Task: estimate the r2SCAN+rVV10 result for an O atom (bonded to Mo, and to Zn of the surface) of intact adsorbed MoO2Cl2 on bare (101̄0) facet of hexagonal wurtzite ZnO (coverage 0.75 per nm²) (remark: partly dissociated, with a bond stretched by over 18%; at best metastable, as a reacted form is lower).
Answer: bond length O-Mo 1.74 Å, bond length O-Zn (to the surface) 1.98 Å and height above the adsorbate-free surface's top heavy atom 1.6 Å